First-principles data

r2SCAN predicts that an O atom (bonded to 4 In; 2.93 Å from the defect) at an O vacancy (charge 0; the missing O was bonded to 2 In, 1 Ga and 1 Zn; nearest metals Ga at 1.7 Å, Zn at 1.7 Å, In at 2.5 Å, In at 3.0 Å and Ga at 3.5 Å) in amorphous oxide with a metal composition of In:Ga:Zn = 5:1:3 (remark: not checked against measurements; a learned potential made the glass; with the core hole its sign may differ) has an initial-state ΔBE(O 1s) vs. the O mean in the defect-free film of 0.30 eV and a defect-induced initial-state shift in the O 1s binding energy of the same atom of -0.01 eV. LAK with a full core hole on r2SCAN geometries predicts that an O atom (neighbours In at 2.10 Å (which has 5 O), In at 2.12 Å (5 O), In at 2.13 Å (5 O); 2.85 Å from the defect) at an O vacancy (charge +2; the missing O was bonded to 1 In, 1 Ga and 1 Zn; nearest metals Zn at 2.3 Å, In at 2.6 Å, Ga at 2.7 Å, Zn at 3.2 Å and In at 3.4 Å) in InGaZnO4 in the amorphous state (remark: such values missed their lab check; a learned potential made the glass) has an O K-edge onset energy relative to that of the same atom in the defect-free cell of -0.03 eV and an O K-edge XAS centroid shift vs. the same atom in the defect-free structure of 0.07 eV. HSE06 predicts that a Ge dangling bond with three Ge back-bonds in the near-interface region of Ge(001) covered by Al2O3 (0.7 Å into the Ge from interface 1, the upper (001) face of Ge against Al2O3, total charge +1, reaction: Ge-H + H on an anion → bare Ge + H2) (remark: one path at one site in one model; an end point may not be fully relaxed; the reactants have a lower arrangement; not checked against measurements) has an activation energy of the forward reaction of 2.30 eV. harmonic transition-state theory on optB88-vdW//rev-vdW-DF2 gives decomposition of adsorbed CH3NH2 to adsorbed CH3 and adsorbed NH2 on Al/Ir-terminated IrAl(110) (remark: the same calculation in rev-vdW-DF2 missed its lab check on barriers) a log10 of the forward rate constant in s⁻¹ at 200 °C of -6.3, a log10 of the forward rate constant in s⁻¹ at 300 °C of -2.7, a log10 of the forward rate constant in s⁻¹ at 400 °C of -0.1, a base-10 logarithm of the per-site reverse rate constant in s⁻¹ at 300 °C and unit coverages of -4.6 and a log10 of the reaction probability per gas-surface collision at 300 °C of -10.6. HSE06 predicts that the Si-vacancy pair (Si_N–v_N) in β-Si3N4 (charge +1, spin 1/2, on the N site with 3 Si at a mean 1.73 Å and the N site with 3 Si at a mean 1.74 Å, about C1 symmetry, nucleus: N with 3 Si at 1.74 to 1.79 Å, 4.32 Å from the atom with the most spin) has a p contribution to the site's PAW-sphere spin magnetisation of 0.025 electrons. ωB97X-D3(BJ) gives gaseous SeOF4 (name: tetrafluorooxoselenium) a Se-O internuclear distance of 1.571 angstrom, a shortest Se–F bond length (central atom to ligand) of 1.689 angstrom, a largest Se–F separation between centre and ligand of 1.719 angstrom, a min ∠F-Se-F of 85 degrees, a θ_max(F–Se–F) of 162 degrees and a smallest F–Se–O valence angle of 99 degrees. HSE06+D3(BJ)//r2SCAN+rVV10 predicts that a single Ir adatom on 4H-SiC(0001), with one H on each top Si atom (remark: the same calculation in r2SCAN+rVV10 missed its lab check on metal adatoms; the adatom is metastable, as it's lower once it enters or rearranges the surface; it has partly or wholly broken a bond of the surface) has an adatom binding energy relative to the free atom (negative = bound) of -4.144 eV. CCSD(T)//ωB97X-D3(BJ) gives dissociative electron attachment to gas-phase Si2HCl5 yielding SiHCl2SiCl2⁻ + Cl (parent molecule: pentachlorodisilane) (remark: not checked against measurements) a reaction threshold energy from thermochemistry at 0 K of 1.60 eV. ωB97M-V//ωB97X-D3(BJ) predicts that the gas-phase dissociative electron attachment e⁻ + AlH(NMe2)2 → AlH(NMe2) + NMe2⁻ (remark: not checked against measurements) has a reaction threshold energy from thermochemistry at 0 K of 3.53 eV. transition-state theory on r2SCAN+rVV10 gives the reaction H* + H* → H2(g) (recombinative desorption) at the two atoms of one dimer (Si-H and Si-H) on H-terminated Si(001)-(2×1) under +3.0% biaxial strain (A = 2.51 nm² per surface cell) (remark: this method missed its lab check on barriers) a common logarithm of the reaction rate constant over the barrier (s⁻¹) at T = 400 °C of -6.1, a common logarithm of the reaction rate constant over the barrier (s⁻¹) at T = 600 °C of -1.6, a common logarithm of the reaction rate constant over the barrier (s⁻¹) at T = 800 °C of 1.2 and a common logarithm of the reaction rate constant over the barrier (s⁻¹) at T = 1000 °C of 3.2. PBEsol ΔSCF on HSE06 geometries predicts that an O atom (bonded to 2 Hf at 2.04 to 2.17 Å and 1 In at 2.32 Å; 0.3 Å into the amorphous In2O3 from the interface) in a stack of a-HfO2/a-In2O3 stack (remark: atoms' shifts narrowly missed their lab check; one small model of the interface) has an O 1s BE shift (reference: mean peak position inside the amorphous In2O3 film) of -0.20 eV, an initial-state contribution to the O 1s core-level shift relative to the mean line inside the amorphous In2O3 of -0.35 eV and a final-state contribution to the O 1s core-level shift relative to the mean line inside the amorphous In2O3 of 0.15 eV. PBE0-D3(BJ)//ωB97X-D3(BJ) gives NH2⁻ formation from GeCl2(NH2) by gas-phase DEA with loss of neutral GeCl2 (remark: not checked against measurements) a reaction threshold energy from thermochemistry at 0 K of 1.12 eV. PBEsol on HSE06 geometries gives interstitial Si (Si_i) in α-quartz SiO2 (charge +1, spin 1/2, about C1 symmetry, nucleus: O with 2 Si at 1.59 to 1.60 Å, part of the defect, 3.18 Å from the atom with the most spin) (remark: the state is in doubt) an a_iso(¹⁷O) of -6.34 MHz, a ¹⁷O dipolar hyperfine coupling T (A∥ = a_iso + 2T) of -2.85 MHz, an e²qQ/h for ¹⁷O of -4.56 MHz and a N↑ − N↓ in the atom's Voronoi cell of 0.015 electrons. RPBE predicts that a Mo substitutional (Mo_Ag) in Ag (remark: the same calculation in PBEsol missed its lab check) has a V_rel of -0.4 Å3, a dE_f/dε for biaxial strain in the (111) plane, tension positive of 2 meV/% and a strain coefficient of the formation energy for uniaxial stress along [100], tension positive of 0 meV/%. HSE06 predicts that the Y-vacancy pair (Y_Al–v_Al) in AlN (total magnetic moment 2 μB for q = -1 and 1 μB for q = -2, metastable configuration at q = -2) (remark: the carrier changes its orbital on the way; such barriers missed their lab check, and real ones can be far lower) has a ΔE_b for e⁻ capture (Marcus), initial charge state -1 of 2.05 eV and a ΔE_b for h⁺ capture (Marcus), initial charge state -2 of 1.01 eV. r2SCAN+rVV10//rev-vdW-DF2 gives the decomposition step of surface-bound cyclic CH2CH2CH2CH2CH2 to cyclic CH2CH2CH2CH2CH plus adsorbed H on Ir(211) (remark: the same calculation in rev-vdW-DF2 missed its lab check) a reaction barrier measured from the adsorbed reactant of 0.18 eV and an E_a,app (from the gas-phase reactant) of -0.75 eV. HSE06 predicts that a stack of Al2O3/SiO2 on Si(001) (interface 1, the upper (001) face of Si against SiO2) (remark: one small model of the interface; this method missed its lab check) has a valence band offset of silicon with amorphous SiO2, as VBM of silicon minus VBM of the amorphous SiO2 of 3.81 eV and a conduction band offset, E_C(a-SiO2) − E_C(Si) of 2.54 eV. ωB97X-D3(BJ) predicts that gaseous AlH2⁻ (singlet, anion of: aluminium dihydride) has a distance between the central Al atom and a coordinating H atom of 1.693 angstrom and a H–Al–H angle of 95 degrees. r2SCAN+rVV10 gives Ir on Pt's site beside a vacancy of S in free-standing monolayer 1T-PtS2 a stable defect charge q (E_F = midgap) of 0.00 e. HSE06-D3(BJ)//r2SCAN+rVV10 gives the reaction [C4H9O3P]H* + MoO2Cl2 → [C4H9O3P]MoO2Cl* + HCl at a full inhibitor layer of butylphosphonic acid (bound by BuPO3H2 + OH* → PC4H10O3* + H2O; 3.3 per nm²) on amorphous HfO2 surface bearing 6.7 OH groups per nm² (A = 1.19 nm² per cell) (remark: not checked against measurements; one patch of a glass that a learned potential made; the separated products may be too high) a ΔE_r for non-interacting reactants going to non-interacting products of -0.13 eV. ωB97M-V//ωB97X-D3(BJ) gives the gas-phase dissociation EtSH⁻ (in loosely held pieces) → CH3CHSH + H⁻ (parent molecule: ethanethiol) (remark: not checked against measurements; the ion is at best metastable) an energy change on dissociation at 0 K of 2.50 eV. r2SCAN gives P at a vacancy trap site in Ru [P63/mmc] (remark: not checked against measurements; the small cell strains the interstitial, raising its energy) a log10 of the vacancy concentration per host atom required to trap 50% of the P at 100 °C of -80.7, a log10 of the vacancy concentration per host atom required to trap 50% of the P at 400 °C of -45.5 and a log10 of the vacancy concentration per host atom required to trap 50% of the P at 800 °C of -29.3. r2SCAN+rVV10 predicts that Ruddlesden-Popper Ca2ZrO4 ((001) film at 0% biaxial strain, space group Pbca, the ideal Ruddlesden-Popper cell's axes a ≤ b) (remark: not checked against measurements) has a unit-cell dimension a of 4.050 angstrom, a lattice parameter b of 4.050 angstrom, a cell parameter along the c axis of 11.786 angstrom, a formula unit volume V_fu of 96.66 Å3 and a mean bridging-anion bond angle between neighbouring octahedra of 147.0 degrees. HSE06-D3(BJ)//r2SCAN+rVV10 gives the reaction Hf(hfac)3* + F* → Hf vacancy + HfF(hfac)3(g) at a top Hf atom (originally bonded to already come out onto the surface, 6.3 Å from its site, and has 6 F) on fluorine-terminated m-HfO2(-111) with a F surface density of 18.3 nm⁻² (1.31 nm² supercell with the surface rebuilt) (remark: not checked against measurements; crowded by its periodic images; the surface has many rebuilt forms, and lower ones may exist; the surface is metastable, as it has a lower form) a desorption energy of the volatile etch product of 2.76 eV. rev-vdW-DF2 gives solid Co(iPr-amd)2 (molecular crystal in C2/c with Z = 2 in the primitive cell, ordered approximant of a disordered structure) a density of 1.200 g/cm³, a length of the crystallographic unique axis of 9.501 angstrom and a lowest non-acoustic phonon frequency at the Gamma point of 32 cm^-1. transition-state theory on r2SCAN+rVV10 gives the reaction Mo(cht)(CO)3 → Mo(cht)(CO)2* + CO (Mo(cht)(CO)3 = tricarbonyl(cycloheptatriene)molybdenum) on TiN(111), with a full layer of O in the places of the next N, and H on one O in three (0.93 nm² cell, gas at 10 Pa) (remark: not checked against measurements) an E_a for desorption of the gaseous product (Arrhenius, 250 °C) of 0.23 eV, a log10 of the product desorption prefactor in s⁻¹ (250 °C) of 14.5 and a log10 k_des (k_des in s⁻¹) for the gaseous product at 250 °C of 12.4. ωB97X-D3(BJ) predicts that gaseous MoF5(SH)⁺ (doublet, rearranged, cation of: pentafluoro(sulfanyl)molybdenum) has a Hirshfeld charge q(Mo) of 1.13 e, a lowest F Hirshfeld atomic charge of -0.14 e, a highest net charge on an individual fluorine atom from Hirshfeld population analysis of -0.03 e, a Mo Hirshfeld spin population of 0.78, a lowest Hirshfeld spin population among the fluorine atoms of 0.00 and a maximum Hirshfeld spin population ρ_s(F) of 0.09. rev-vdW-DF2 on r2SCAN+rVV10 geometries gives one Ne atom in 7 at.% F-doped silica glass (SiOF) modeled as Si36F8O68 (bottleneck of one cell, ring atoms: 8 Si and 8 O, center to nearest atom of unperturbed glass: 1.78 Å, shortest contact: 2.37 Å for Ne–F) (remark: not checked against measurements; the glass is a bond-switching model; the top is approximate, as no saddle converged) a bottleneck energy of the easiest permeation path through the glass, relative to the permeant in vacuum of 0.44 eV and a diffusion energy barrier ΔE_diff (top of the easiest pathway through the glass, with the lowest-energy site as zero) of 0.55 eV. CCSD(T)//ωB97X-D3(BJ) predicts that gas-phase dissociative attachment (e + SeO2(OH)2 → OH + SeO2(OH)⁻) (remark: not checked against measurements) has a reaction threshold energy from thermochemistry at 0 K of -1.02 eV. r2SCAN+rVV10 predicts that Pca2₁ HfO2 with Zr on 25% of cation sites, the dopants filling neighbouring cation planes one after another along b (fully relaxed Hf24Zr8O64 supercell) has an effective number of nearest neighbors of Zr of 6.8, a mean bond length around Zr of 2.145 angstrom, an effective number of nearest neighbors of Hf of 6.8, a mean bond length around Hf of 2.132 angstrom, an effective number of nearest neighbors of O of 3.4 and a mean bond length around O of 2.134 angstrom. r2SCAN gives Cu replacing Ge (Cu_Ge) in rutile GeO2 [P42/mnm] (most stable geometry for each charge state) (remark: the supercell may bias an open shell's anisotropy; not checked against measurements) a rate of change of the formation energy with equibiaxial tensile strain in (001), charge -2, Fermi level at the top of the valence band of -179 meV/% and a first derivative of the defect formation energy with respect to tensile strain, [100] uniaxial stress, q = -2, Fermi level pinned at the top of the valence band of -47 meV/%. HSE06-D3//r2SCAN+rVV10 predicts that atomic H adsorbed on Ge(100)-(2×1), with one H on each dimer atom (coverage 0.78 per nm², reacted: H2 (with H from the surface, unbound)) (remark: not checked against measurements; other products may be lower) has an E_ads for reactive adsorption from the gas phase (negative if exothermic) of -1.46 eV.